Computed values

Compound	Space group	Case	Method	Remark	Result
HgGeSe	No. 31	-	r2SCAN	doubtful: it relaxed to a cell whose proportions differ from the given one's by over 8%	orientationally averaged effective hole mass (harmonic average) 0.534 m0; G_VRH 4.73 GPa; Young's modulus E in the Hill approximation 13.06 GPa; polycrystalline Poisson's ratio ν (Hill average) 0.382; aggregate compressional wave velocity VP 1.876 km s⁻¹
Bi₂O₂BrI	No. 99	-	mTASK	-	orientationally averaged effective hole mass (harmonic average) 0.703 m0
Sn₂ZnO₃	No. 31	2D slab, layer count 2	r²SCAN+D3(BJ)	-	orientationally averaged effective hole mass (harmonic average) 1.716 m0
LiBaBiICl₅	No. 1	-	PBEsol	doubtful	orientationally averaged effective hole mass (harmonic average) 1.976 m0